Computed values

When silicon diffusion from Si²⁺ via O to Si⁴⁺ in model A of the Si(001)/SiO₂ interface (across-type hop 19, ∠Si–O–Si = 144°) is calculated with HSE06 hybrid DFT, the formation energy relative to the atom in crystalline Si is 4.25 eV, the energy change in the hop is -0.116 eV and the migration barrier is 0.867 eV.
When C making the Si(0)-Si(+3)-O diffusion jump at the (110)-oriented Si/SiO₂ boundary subjected to +4.0% strain (structural model A, entry no. 1: 2.33 Å Si-Si bond, 125° Si-O-Si angle) is calculated with PET-MAD (a learned potential), the formation energy relative to the atom in crystalline Si is 0.707 eV and the energy change in the hop is 1.97 eV.
When Ge hopping along Si¹⁺-Ge(for Si²⁺)-O at a Si(110)/SiO2 interface, model D (entry 71: Si-Si 2.49 Å, Si-O-Si 163°) is calculated with PET-MAD (a learned potential), the formation energy relative to the atom in crystalline Si is 3.06 eV and the energy change in the hop is -1.17 eV.
When P hopping along O-Si⁴⁺-O in amorphous SiO2, model A (around 79: Si-O-Si 137° and 138°) is calculated with HSE06 hybrid DFT, the formation energy relative to the atom in crystalline Si is 2.69 eV, the energy change in the hop is -0.0375 eV and the migration barrier is 1.47 eV.